* Pd$_2$EuSi$_2$ (P4/nmm, no. 129): r2SCAN meta-GGA volume 17.9 Å³/atom
* Ag$_3$Pt$_6$Ru (P3m1, no. 156): r2SCAN meta-GGA mass density 16.98 g/cm3, average nearest-neighbour interatomic distance 2.742 Å, cell parameter a 2.761 Å, unit-cell parameter c 23.63 Å, average Pt-site bond length (12 nearest neighbors) 2.806 Å
* Zn$_2$CdPbSe$_4$ (P3m1, no. 156): vdW-DF-cx electron effective mass m* 0.74 m_0
* ReF$_6$ (R-3, no. 148): r²SCAN+D3(BJ) volume 13.8 Å³/atom
* GaFeZr$_4$ (P4/mcc, no. 124): r2SCAN meta-GGA calculated bandgap 0.00 eV
* PdCe2Ge (P21/m, #11): r2SCAN meta-GGA DOS within ~0.2 eV of E$_F$ 1.304 states/eV per atom, degree of spin polarisation around E$_F$ 64.07 %, largest local spin magnetic moment μ$_{spin}$ 0.942 μB
* GaCoFeZr (F-43m, no. 216): DFT-LDA volume 12.9 Å³/atom
* 1T-TiS2 (P-3m1): DFT-LDA DOS within ~0.2 eV of E$_F$ 0.183 states/eV per atom, average v$_F$ 2.838 10⁵ m/s
* SnZrS$_2$Se$_2$ (P-3m1, no. 164): rev-vdW-DF2 hole effective mass m$_h$* harmonically averaged over directions 0.325 m_0
* LaSO (Cmce, no. 64), biaxially strained by -3.6% in the (010) plane, cell otherwise fixed: r2SCAN meta-GGA average nearest-neighbour interatomic distance 2.253 Å, d$_{min}$(S–first shell) 2.068 Å, first-shell S bond distance (max.) 2.068 Å
* Eu$_2$PBr (R-3m, no. 166), +2% [11-20] uniaxial strain, lateral dimensions fixed: r2SCAN meta-GGA average v$_F$ 0.461 10⁵ m/s, degree of spin polarisation around E$_F$ 97.47 %, largest local spin magnetic moment μ$_{spin}$ 6.527 μB
* Al$_3$PBi$_2$ (P4/mmm, no. 123): HISS volume 21.3 Å³/atom
* wurtzite ZnSe, uniaxial strain ∥ [1-100]: -2.25%: DFT (PBEsol) hole effective mass m$_h$* harmonically averaged over directions 0.264 m_0, strain energy 2.750 meV per atom, applied uniaxial stress (σ > 0 for tension) -1.736 GPa [experiment: unstrained ZnSe (F-43m): hole mass 0.6 m_e (density-of-states)]
* C$_2$H$_6$Hg (P2$_1$/c, no. 14): HLE17 electron effective mass m* 1.49 m_0
* Ir$_3$MnO$_8$ (R-3m, no. 166): GAM (remark: doubtful) DOS within ~0.4 eV of E$_F$ 0.629 states/eV per atom, degree of spin polarisation around E$_F$ 28.98 %, largest local spin magnetic moment μ$_{spin}$ 3.386 μB
* Cu$_2$AgFe (I-4m2, no. 119): r2SCAN meta-GGA E$_{form}$ 0.27 eV per atom